crystal  system  method  remark  energy of removal at the most favourable site found, using surface ligands where any are needed [eV]
Cl-covered Cu(111) at a coverage of 18.2 Cl atoms/nm², starting from the clean surface  removal of one surface atom as Cu(g), in-plane supercell area: 0.66 nm2  rev-vdW-DF2//r²SCAN+rVV10  not checked against measurements; a rebuilt layer, which a real surface needn't reach; an upper bound; r2SCAN+rVV10's magnetism here may be an artefact  3.57